Calculated properties

At the GFN1-xTB (tight binding) level, ordered Sn0.25Ge0.125Si0.625 (Amm2, No. 38) shows a bulk modulus B of 79 GPa.